Computed values

Mg2Hg2SeTe3 (Pm)
functional: BLYP+D3
electron effective mass: 0.09 electron masses

tetragonal RaPo₃ (P4/mbm)
functional: r2SCAN meta-GGA
electron effective mass: 0.20 electron masses

InSbTe3 (Pnma)
functional: r²SCAN+D3(BJ)
electron effective mass: 0.30 electron masses

BaSr3Sb2O (I4mm)
functional: r²SCAN+D4
electron effective mass: 0.23 electron masses

triclinic AlGaNb₂O₈ (P1̄)
functional: GGA-PBEsol
electron effective mass: 1.21 electron masses

monoclinic In₄AlP₂Sb₃ (Cm)
functional: r²SCAN+rVV10+SOC
remark: doubtful: the gap is so narrow that the bands may be inverted
electron effective mass: 0.04 electron masses

orthorhombic FrAgS (Cmcm)
functional: GGA-PBEsol
electron effective mass: 0.33 electron masses

Na2Nb2Se3S (P3m1)
functional: WC
electron effective mass: 0.57 electron masses

Mg2MnCl6 (C2/m)
functional: HISS
remark: doubtful
electron effective mass: 1.35 electron masses

tetragonal Cs₂CdSnTe₄ (I4̄2m)
functional: DFT-LDA
electron effective mass: 0.39 electron masses

monoclinic LaBi₂Sc₃O₉ (Cm)
functional: TASK
electron effective mass: 1.23 electron masses

monoclinic Li₂ZnSiS₂Te₂ (C2)
functional: GGA-PBEsol
remark: doubtful
electron effective mass: 0.31 electron masses

orthorhombic mercury selenide (Pnma), nanosheet, 3-layer slab
functional: rev-vdW-DF2
electron effective mass: 0.14 electron masses

rhombohedral Mg₂SeI₂ (R3̄m), nanosheet, number of layers: 1
functional: rMS-RPBEl
electron effective mass: 0.31 electron masses

orthorhombic Rb₂GeClBr₃ (Immm)
functional: HSE06 hybrid DFT
electron effective mass: 0.19 electron masses

Tl2TeCl4IBr (I4)
functional: GGA-PBEsol
electron effective mass: 0.74 electron masses

monoclinic Ba₂Sc₂O₂Te₃ (C2/m)
functional: r2SCAN meta-GGA
electron effective mass: 0.55 electron masses

monoclinic InAl₂P₃ (C2/m)
functional: GGA-PBEsol
remark: doubtful
electron effective mass: 0.22 electron masses

monoclinic LiFeSn₂O₆ (C2/c)
functional: LDA+U
remark: not the ground state
electron effective mass: 0.44 electron masses

trigonal BaVRuO₆ (P312)
functional: r2SCAN meta-GGA
remark: not the ground state; doubtful
electron effective mass: 1.43 electron masses

tetragonal Mg₂AgGaSe₄ (I4̄2m)
functional: SOGGA
electron effective mass: 0.13 electron masses

monoclinic ordered Cd₀.₅Zn₀.₅Te (Cm)
functional: PBEsol+D3(BJ)
electron effective mass: 0.08 electron masses

monoclinic Al₃GaP₂Sb₂ (Pm)
functional: r2SCAN meta-GGA
electron effective mass: 0.18 electron masses

monoclinic ordered Hg₀.₅Zn₀.₅Se (Cm)
functional: HISS
electron effective mass: 0.09 electron masses

orthorhombic RbAgH₂Br₄ (I222)
functional: GGA-PBEsol
electron effective mass: 0.35 electron masses

monoclinic SnBiSbTe₄ (P2/m)
functional: LAK
electron effective mass: 0.11 electron masses

monoclinic Sn₂PtS₆ (C2/m), nanosheet, number of layers: 1
functional: rVV10
electron effective mass: 0.78 electron masses

orthorhombic MgGeAsP (I2₁2₁2₁)
functional: HSE12
remark: doubtful
electron effective mass: 0.31 electron masses

orthorhombic InSb₃S₆ (Cmc2₁), nanosheet, number of layers: 1
functional: rVV10
electron effective mass: 0.34 electron masses

monoclinic Sr₅N₂S₂ (C2/m)
functional: TASK
electron effective mass: 0.43 electron masses

orthorhombic ordered GeS₀.₅Se₀.₅ (Pmc2₁), nanosheet, 3-layer slab
functional: SCAN
electron effective mass: 1.69 electron masses

cubic LiSr₄Bi₃O₁₂ (Im3̄m)
functional: HSE06 hybrid DFT
electron effective mass: 0.35 electron masses